Calculated properties

monoclinic Sr₂ZnAsN (101̄) (No. 11), As termination above Sr, from the bulk band edges by HSE06 hybrid DFT => electron affinity 2.1 eV
rhodochrosite (MnCO₃), (011̄2) surface, half a layer of CO termination above O, from the bulk band edges by HSE06 hybrid DFT => electron affinity 2.4 eV
monoclinic La₂(SO₄)₃ (201̄) (No. 15), half a layer of O termination above O, La, O, O, S, O, SO₂, O, S, O, O, La, O, 2 O and O, from the bulk band edges by HSE06 hybrid DFT => electron affinity 1.5 eV
ZnBeSe2 (Pna21), (010) surface, ending in Se over ZnBe, pattern: 1 of 2 that end so, from the bulk band edges by HSE06 hybrid DFT => electron affinity 2.7 eV